formula & symmetry & theory & calculated band gap E$_{g}$ [eV] \\
\hline
Ca2PF & Pmmn & HSE & 1.89 \\